Simulation summary

1. Al2AgTi(100) surface in I-4m2, no. 119, thickness t = 5.8 Å: r2SCAN+SOC DOS near E_F (about ±0.2 eV) 0.903 states/eV per atom
2. GaCuPt2Sr(100) surface in I-4m2, no. 119, thickness t = 4.2 Å: PBEsol+SOC DOS near E_F (about ±0.2 eV) 0.450 states/eV per atom
3. TaTi4N4(100) surface in I4/m, no. 87, thickness t = 10.0 Å: HSE06 hybrid DFT DOS near E_F (about ±0.2 eV) 0.318 states/eV per atom
4. GaLaSe2(110) surface in Cmcm, no. 63, thickness t = 8.2 Å: r2SCAN+rVV10 DOS near E_F (about ±0.2 eV) 0.172 states/eV per atom
5. InPtRhSc(100) surface in I-4m2, no. 119, thickness t = 12.8 Å: r2SCAN+D3(BJ)-ATM DOS near E_F (about ±0.2 eV) 0.413 states/eV per atom
6. Ag2PtMg6 in P-3m1, no. 164: mBEEF DOS near E_F (about ±0.2 eV) 0.284 states/eV per atom
7. InAu2Mg3 in P4/mmm, no. 123: DFT-LDA (remark: doubtful) DOS near E_F (about ±0.2 eV) 0.328 states/eV per atom
8. In3Pd2, (100)-oriented film, about 11 Å thick, with magnesium in place of the outermost indium: HSE06 hybrid DFT DOS near E_F (about ±0.2 eV) 0.292 states/eV per atom
9. ScTi3In3 in P63/m, (10-11) surface, 7.8 Å film: r2SCAN+D3(BJ)-ATM DOS near E_F (about ±0.2 eV) 1.047 states/eV per atom
10. Cu3Ge(10-10) surface in P6_3/mmc, no. 194, thickness t = 13.6 Å: vdW-DF2 DOS near E_F (about ±0.2 eV) 0.330 states/eV per atom
11. PdCo4 in R-3m, no. 166: HSE06 hybrid DFT DOS near E_F (about ±0.2 eV) 0.524 states/eV per atom, near-E_F spin polarization -60.28 %, largest local spin magnetic moment μ_spin 2.113 μ_B
12. Al5NiPt2Ru2 in P4/mmm, no. 123: r2SCAN meta-GGA (remark: doubtful) DOS near E_F (about ±0.2 eV) 0.368 states/eV per atom